compound & space group & theory & remark & energy of mixing from GeSi3C3Sn and PbSi3C3Sn in the Pm structure [meV/atom] \\
\hline
PbGeSi$_{6}$C$_{6}$Sn$_{2}$ & #6 & r²SCAN & doubtful: the cell and its end members may not have kept one structure & 11.04 \\